DFT results

La2CuGaSe5 [Cmc21], N on Se's site, site 4a at 0 0.29 0.03 | DD-RSH-CAM (remark: further charges may be stable) | acceptor ionization energy (0/−1) 0.81 eV | charge-state transition level (0/−1) under the CBM 0.79 eV